At the HSE level, an interfacial N dangling bond backed by three Ga, with F added, in Al₂O₃/GaN(0001) (depth 1.3 Å in the GaN, N-polar (0001̄) face against Al₂O₃, interface 2) (remark: one site in one model; the site was built around H, so may be tight; a lower structure may be missing; not checked against measurements) shows a F binding energy (positive if bound) relative to interstitial F 5.1 Å into GaN, Fermi level at the GaN VBM of 2.04 eV.
At the r²SCAN level, an interfacial N dangling bond backed by three Ga, with F added, in Al₂SiO₅/GaN(0001) (depth 1.2 Å in the GaN, N-polar (0001̄) face against Al₂SiO₅, interface 2) (remark: one site in one model; the site was built around H, so may be tight; a lower structure may be missing; the passivant doesn't stay bonded at the defect; the defect moves or rebonds away from this site; its depth differs with its charge; not checked against measurements) shows an E_bind(F) w.r.t. F_i 5.1 Å into GaN, positive if bound, EF = E_midgap of GaN of 2.87 eV and a F trapping energy relative to the F interstitial 5.1 Å into GaN (positive = bound), EF = EC of GaN of 2.40 eV.